A Ga atom (bonded to 4 O at 1.79 to 1.89 Å) in amorphous In-Ga-Zn oxide (In:Ga:Zn = 1:2:1) (defect-free, quenched sample 3) was studied in r²SCAN (remark: such values missed their lab check; a learned potential made the glass), where its C_Q(⁷¹Ga) equals 19.4 MHz and its asymmetry ηQ of the quadrupole coupling tensor equals 0.58.